## Rh [Fm-3m], cleavage through a sheet of Ti on Rh sites in the (111) plane, 4.0 Ti per nm² or 1 per 4 primitive cells of the plane, neutral cell, cut between atomic planes 2.19 Å apart
r2SCAN+rVV10 on r2SCAN geometries results
remark: the same calculation in r2SCAN missed its lab check; r2SCAN probably overstates the clean faces' magnetism
E_seg per Ti atom (bulk → relaxed cleavage surface, negative values weaken cohesion): 0.29 eV
change in relaxed work of separation ΔW_sep/W_sep,0 relative to the pure crystal: 3.5 %